Calculated properties

| Crystal | Symmetry | Method | Result |
|---|---|---|---|
| KIn3Cr2O8(OH)6 | R-3m | HSE06 | theoretical band gap 4.07 eV |
| Sn3(AsO4)F3 | R3, rhombohedral | r2SCAN | elastic constant (C11) 27.6 GPa; elastic constant (C12) 6.5 GPa; elastic constant (C13) 5.8 GPa; elastic constant (C33) 49.3 GPa; elastic constant (C44) 12.3 GPa; elastic constant (C14) 3.3 GPa |
| Ag2HgSiTeSe3 | Cm, monoclinic | r2SCAN+rVV10 | distance to the next valence band 0.25 eV |
| Sr2Ir4GeAs3 | P-4m2, tetragonal | r2SCAN | states at the Fermi level per eV per atom of its element (Sr 4d) 0.26; states at the Fermi level per eV per atom of its element (Ir 5d) 0.35; states at the Fermi level per eV per atom of its element (Ge 4s) 0.031; states at the Fermi level per eV per atom of its element (Ge 4p) 0.36; states at the Fermi level per eV per atom of its element (As 4s) 0.025; states at the Fermi level per eV per atom of its element (As 4p) 0.21 |
| intermetallic CuAu6Zn8 | R-3, rhombohedral | r2SCAN | field gradient Vzz (Cu) 2.06 ×10²¹ V/m²; field gradient's asymmetry (Cu) 0.00; quadrupole coupling size (Cu) 11.0 MHz; highest NQR line (Cu) 5.48 MHz |
| Y6BiSb2Se3 | C2/m | r2SCAN+rVV10 | band centre from the Fermi level (filled shells, Sb 5s) -9.94 eV; electrons per atom (filled shells, Sb 5p) 3.9; band centre from the Fermi level (filled shells, Sb 5p) -2.99 eV; electrons per atom (filled shells, Se 4p) 4.6; band centre from the Fermi level (filled shells, Se 4p) -5.10 eV |
| K2ZnSbH | P21/m, monoclinic | r2SCAN+rVV10 | quadrupole coupling size (Sb) 147 MHz; highest NQR line (Sb) 42.8 MHz; field gradient Vzz (H) 0.66 ×10²¹ V/m²; field gradient's asymmetry (H) 0.06; quadrupole coupling size (H) 0.045 MHz; highest NQR line (H) 0.035 MHz |
| La2CuIn3 | Pmm2 | r2SCAN | resistivity times mean free path along worst axis 41.4 ×10⁻¹⁶ Ω m²; spin polarisation of current -10 % |